DFT results

We ran HSE06 on Mg₂Pd₄Pt₂B (I4/mmm, tetragonal) (remark: doubtful: it includes the strain energy of another functional's geometry) and found that its mixing energy relative to Mg₂Pt₆B and Mg₂Pd₆B in the Fm3̄m structure is -11.42 meV atom⁻¹.